First-principles data

- alpha-cristobalite SiO2 (101) surface carrying 4.9 × 10¹⁴ single silanols/cm², band of the O-H stretch of weakly hydrogen-bonded OH bonded to Si (3 modes per cell) at the reacting site before the step Mg-O-H* + HfCl4 → Mg-O-HfCl3* + HCl (earlier: MgCp2 binds at O-H and loses Cp as CpH, then H2O replaces the grafted group's Cp with OH, releasing CpH), lateral cell size 1.6 nm²: r2SCAN+rVV10 (remark: not checked against measurements; other bonds also changed, which the equation doesn't show) IR intensity per cell with the field normal to the surface 27 km/mol
- dissociation step Ni(CH2CHCH2)2(a) → Ni(CH2CHCH2)(a) + CH2CHCH2(a) on the Si-terminated NiSi2(111) slab with extra Si preadsorbed at an areal density of 15.6 nm⁻², simulation cell of 1.15 nm² in the surface plane: rev-vdW-DF2 stretched Ni-C bond length in the TS geometry (bond breaking) 2.71 Å, modulus of the imaginary harmonic frequency of the transition structure on a rigid slab 50 cm⁻¹, net Bader charge on the adsorbate in the activated complex -1.46 e, ZPE difference between transition state and initial state -0.02 eV
- a free-standing (101) film of 6 cation layers cut from tetragonal (P42/nmc) Hf0.5Zr0.5O2, indexed on a 3.6 × 3.6 × 5.2 Å cell, Hf and Zr in alternate planes, 1×2 cell, bare, doped with 2 Y for Hf and 1 O vacancy per 90 Å² cell, dopants in the outermost cation layer at the face with the lower vacuum level before doping: r2SCAN+rVV10 (remark: not checked against measurements; the doped film is only metastable) average effective coordination number of Y 6.5, mean Y bond distance 2.337 Å, average Bader charge on the yttrium atoms 2.26 e, Y–Y NN distance 7.12 Å, shortest Y–vacancy distance d(Y–V_O) 4.19 Å, mean change in the vectors of bonds distant from the dopant sites 0.04 Å
- amorphous In-Zn oxide (In:Zn = 2:1), O atom (bonded to 2 In and 1 Zn at 2.03 to 2.11 Å), defect-free, quenched sample 3: LAK on r2SCAN geometries (remark: such values missed their lab check; a learned potential made the glass) C_Q(¹⁷O) 4.92 MHz
- P vacancy with added F near the interface of pseudomorphic In0.5Ga0.5As on InP(001), InP side of interface 1, d = 2.3 Å: r2SCAN (remark: one site in one model; shallow levels aren't counted; includes a wider rearrangement of the stack) lowest-energy charge state with the Fermi level at the In0.5Ga0.5As valence band edge 2 e, q(EF = E_CBM), In0.5Ga0.5As 0.00 e
- monoclinic ZrO2, Hf–Mg defect pair (Hf_Zr–Mg_Zr), q = 0: r2SCAN (remark: such values missed their lab check) O 1s XPS binding energy shift from the pristine host (initial-state approximation, one atom 3.0 Å away from the defect center) -0.10 eV, O 1s XPS binding energy shift from the pristine host (initial-state approximation, one atom 3.1 Å away from the defect center) -0.05 eV, initial-state chemical shift of the oxygen 1s binding energy, referenced to the perfect host, for the atom with the 3rd highest value among 3 distinct kinds located 3.7 Å from the centre of the defect -0.09 eV, initial-state O 1s core-level binding energy shift relative to the pristine crystal for an atom 3.7 Å from the defect center (2nd highest value among 3 inequivalent site types at that distance) 1.87 eV, initial-state ΔEB(O 1s), defective minus perfect crystal, for a single atom 3.7 Å from the defect centre (highest signed value of 3 site types there) 2.24 eV
- CaF2 in Fm-3m, Na on Ca's site next to interstitial F, charge 0, Cs symmetry, atom: the defect's Na, with 7 F as neighbours: r2SCAN (remark: the structure may be metastable in r2SCAN; the structure changed as it relaxed) single-atom spring constant k_max along the stiffest direction with all other atoms clamped 7.18 eV/Å², intermediate principal value of the onsite force-constant tensor Φii (all other atoms clamped) 3.40 eV/Å², minimum principal value of the onsite force-constant tensor Φii (all other atoms clamped) 1.76 eV/Å²
- Si–H bond cleavage in SiH2(OH)-H by H2O in aqueous solution, model with 3 extra explicit waters, reacting associatively in pure water: r2SCAN-D4/SMD//B3LYP-D4 (remark: this method missed its lab check; in ωB97M-V/SMD it lies below a neighboring minimum, so is no barrier from that side) Gibbs activation energy ΔG‡ of TS1 measured from the separate reactants (2 H transfers with formation of the Si-O bond, 25 °C) 77.4 kJ mol⁻¹
- hydroxylated bixbyite In2O3(111) surface with 3.4 bridging OH groups per nm², C atom (in C5HF6O2; bonded to H and 2 C) of reacted hexafluoroacetylacetone (enol) (split into C5HF6O2 (on In) and H (on O)), 0.56 nm⁻² coverage: r2SCAN+rVV10 (remark: other products may be lower) r(C-H) 1.08 Å, lower end of the C–C bond-length range 1.39 Å, upper end of the C–C bond-length range 1.40 Å, vertical position with respect to the top non-H surface atom prior to adsorption 1.7 Å
- non-crystalline In–Ga–Zn oxide with [In]:[Ga]:[Zn] = 1:2:1, O atom (bonded to 3 Ga; 3.66 Å from the defect) at an O vacancy holding one H (charge -1; as H on metal; the missing O was bonded to 1 In, 1 Ga and 1 Zn; nearest metals Ga at 1.6 Å, Zn at 1.7 Å, In at 2.5 Å, Zn at 3.2 Å and Ga at 3.2 Å): r2SCAN (remark: such values missed their lab check; a learned potential made the glass; metals trap two of the electrons, and in HSE06 such forms are almost never as stable as charge +1) C_Q(¹⁷O) 5.33 MHz, asymmetry ηQ of the quadrupole coupling tensor 0.51
- NO on Cl-precovered Ir(111) (7.8 Cl/nm²), simulation cell of 1.03 nm² in the surface plane: rev-vdW-DF2 (remark: the layer rearranges into a higher form than its reference, and a lower one may exist; the search may have missed a lower arrangement of the layer) shortest N–Ir bond length between adsorbate and surface 1.76 Å, nitrogen–oxygen bond length in the adsorbate 1.15 Å
- Ni2Al3 in P-3m1, interstitial I, I_Al plus the kicked-out Al atom, p_I2 = 1 bar, competing compounds not considered: PBEsol on rescaled r2SCAN geometries (remark: not checked against measurements; the lowest interstitial has a host atom off its site, which may take a high barrier to reach; in the undisturbed crystal it would dissolve less, bind to vacancies much more strongly and perhaps move faster) log₁₀ solubility of I (I/host atomic ratio) at 100 °C -55.3, log₁₀ solubility of I (I/host atomic ratio) at 400 °C -32.6, log₁₀ solubility of I (I/host atomic ratio) at 800 °C -21.9
- F⁻-induced scission of the Sn–O bond of SnF3-OSi(OH)3 (a model cluster for Sn silicate) in water, 3 extra explicit H2O, [etchant] = 1 M, incoming ligand coordinates to the metal first: B3LYP-D4/C-PCM (remark: this method missed its lab check; rough, as its top isn't a saddle; the metal has fewer neighbors than in many solids, so may react far more easily than its film; the metal may hold too few waters; ωB97M-V's barriers on metals are below measured ones; forms with a further bridge, which can be much lower, were left out) Gibbs energy change at 25 °C on going from the structure at the foot of the ωB97M-V barrier to the one at its top 68.6 kJ mol⁻¹
- Pd2Al3 in P-3m1, freestanding (11-20) thin film (t = 1.05 nm), at 300 K, for charge transport in the [0001] direction in a slab of 5 atomic planes: PBEsol on rescaled r2SCAN geometries (remark: not checked against measurements) G_ball/W 6.36 G₀/nm, area-specific ballistic conductance G_bal/A 0.468 ×10¹⁵ S/m², area-normalized ballistic conductance relative to bulk 1.02, σ/σ_bulk in the constant relaxation time approximation with τ = τ_bulk 0.794
- monoclinic HfO2 in P21/c, Ba on Hf's site next to F on O's site, on the O site with 3 Hf neighbours at a mean 2.08 Å, net spin 1 μB at charge -2 and 0 μB at charge -3: HISS (remark: it has rearranged away from the named sites; one charge is never the lowest (negative U)) configuration-coordinate difference ΔQ between the q = -2 and q = -3 equilibrium geometries 2.43 amu^½ Å, largest single-atom relaxation between charge states -2 and -3 0.13 Å
- an α-In2Se3-type monolayer of GaInS2Se (S-Ga-Se-In-S from the bottom), relaxed from a polar start, fourfold metal below and sixfold above: HSE06 on r2SCAN+rVV10 geometries (remark: not checked against measurements; another form is lower than the polar one) 2D polarization Pz (+z upward, normal to the layers) -14.32 pC/m, change in electrostatic potential from the vacuum below to the vacuum above -1.617 V
- fluorinated (-111) facet of m-HfO2 carrying 18.3 F per square nanometre, reaction Hf(C2H5)3* + F* + C2H6(g) → Hf(C2H5)4* + HF(g) at a top Hf atom (originally bonded to 6 F; already out on the surface, 6.3 Å from its lattice site), restructured surface, 1.31 nm² supercell: ωB97M-V//r2SCAN+rVV10 (remark: not checked against measurements; includes a rearrangement of the surface; the surface has many rebuilt forms, and lower ones may exist; the surface is metastable, as it has a lower form) ligand uptake energy (negative = exothermic) 3.33 eV
- wurtzite AlN co-doped with Be (25% of cation sites) and Sn (25% of cation sites), zero stress, one Al24Be12Sn12N48 SQS supercell, best unconstrained minimum-energy path found for switching 48 f.u.: PBEsol (remark: not checked against measurements) transition-state energy for polarization switching, relative to the initial polar state 72.2 meV per formula unit
- single Cs atom on Se-deficient freestanding monolayer 1T-HfSe2, one Se atom removed from the top surface: RPBE on r2SCAN+rVV10 geometries (remark: the same calculation in r2SCAN+rVV10 missed its lab check) E_sheet + E_free atom − E_sheet+atom at the most stable site 2.08 eV, lowest-energy-site energy with respect to an adatom on the pristine monolayer 0.24 eV
- indium zinc oxide (amorphous, 1 In per 2 Zn), O atom (bonded to 3 In and 1 Zn; 3.06 Å from the defect) at an O vacancy holding two H (charge +2; as one H on metal and a hydroxyl; the missing O was bonded to 2 In and 2 Zn; nearest metals In at 2.1 Å, Zn at 2.1 Å, Zn at 2.4 Å, In at 2.8 Å and Zn at 3.0 Å): r2SCAN (remark: not checked against measurements; a learned potential made the glass; without the cell's charged background, about 0.2 eV higher per unit of positive charge; with the core hole its sign may differ) O 1s BE shift (initial state only) vs. mean O BE of the defect-free film 0.09 eV, initial-state O 1s core-level binding energy shift relative to the same atom in the defect-free structure 0.28 eV
- 2H-AlN, Ge–O defect pair (Ge_Al–O_N), charge +1, spin 1/2, about Cs symmetry, nucleus: Al with 1 O at 1.83 Å and 3 N at 1.86 to 1.89 Å, 3.29 Å from the atom with the most spin, mean of 2 alike: DD-PBE0 on HSE06 geometries (remark: this charge is never the stable one) quadrupole coupling constant CQ(²⁷Al) 7.60 MHz, Voronoi spin population of the atom 0.005 electrons
- exit-channel complex of the gas-phase WO(CH3)2F2 + Al(CH3)3 → WO(CH3)3F + Al(CH3)2F ligand exchange, singlet state: ωB97M-V//ωB97X-D3(BJ) (ωB97X-V for some structures) (remark: not checked against measurements) 298 K enthalpy referenced to the isolated reactants -172.8 kJ mol⁻¹
- oxidative addition reaction Mo(CH2CHCHCH2)2 + CH3CH2I → Mo(CH2CHCHCH2)2(C2H5)I in the gas phase: PW6B95-D3(BJ)//ωB97X-D3(BJ) (remark: the same calculation in ωB97M-V missed its lab check on activation energies; backside and radical paths weren't searched) enthalpic barrier at 298 K from infinitely separated reactants along the triplet reaction path 10.8 kJ mol⁻¹
- Al–CH3 bond cleavage in Al(Me-amd)(CH3)* to give Al(Me-amd)* and CH3* on the Al/Ru-terminated (110) surface of RuAl, Me-amd: N,N'-dimethylacetamidinate: optB88-vdW//rev-vdW-DF2 (remark: the same calculation in rev-vdW-DF2 missed its lab check) ETS − EIS, with the adsorbed reactant as initial state 0.16 eV